{"compound": "4H-SiC", "space_group": "P63mc", "system": "interstitial N next to interstitial O, 4H polytype, charge +1, Cs symmetry", "method": "r2SCAN", "mean distance from N to 2 C neighbours (for the defect's N) [Å]": 1.465, "bond length O-C (at the defect) [Å]": 1.451, "net spin moment [μB]": 0}